DFT results

intermetallic YLaIrZn (No. 216) by r2SCAN -> electronic density of states near the Fermi level (within about 0.2 eV) 0.501 states/eV per atom, mean carrier speed at the Fermi energy 6.029 10⁵ m/s, directionally averaged bare plasma frequency 4.707 eV, directionally averaged resistivity–mean free path product 13.76 10⁻¹⁶ Ω m²
LuCoIrGe2 (I-4m2), +0.75% biaxial strain in the (001) plane by r2SCAN (remark: without LO-TO splitting) -> highest-frequency Γ mode without LO–TO splitting 303 1/cm
YScO3 (P21/m) by r²SCAN+rVV10 -> formation energy -3.8 eV atom⁻¹
AuCuHgGeS4 (I-4) by r2SCAN -> crystal density 6.468 g/cm^3, average nearest-neighbour interatomic distance 2.333 angstrom, a 5.633 angstrom, c 10.71 angstrom, ⟨d_NN⟩ (Ge site, 4-fold coordination) 2.257 angstrom
mercury zinc telluride (HgZn₅Te₆) (No. 21) by PBEsol -> bulk modulus B 49 GPa
C6N6O3 (P63/m), at 1 GPa by HSE06+D3(BJ) -> wavenumber of the lowest-lying optical phonon at the Brillouin zone centre (negative if imaginary) 66.88 1/cm
zinc hafnium oxide (Zn₂HfO₄) (No. 12), +1% biaxial strain in the (010) plane by r²SCAN+D3(BJ)-ATM -> volume per atom 13 A^3/atom
ZnGeN2 (P63/mmc) by PBEsol -> wavenumber of the lowest-lying optical phonon at the Brillouin zone centre (negative if imaginary) -57.49 1/cm
Cd₂GeSiAs₄ (No. 82) by HSE06 -> volume per atom 25 A^3/atom
yttrium platinum telluride (YPt₅Te) (No. 123) by PET-OMat-S (machine-learned potential) -> formation energy -0.6 eV atom⁻¹
lanthanum rhodium germanide (La₂Rh₃Ge) (No. 166) by PET-OMat-S (machine-learned potential) -> bulk modulus B 113 GPa
intermetallic V₃W₂ (No. 166) by r2SCAN (remark: without LO-TO splitting) -> highest-frequency Γ mode without LO–TO splitting 284 1/cm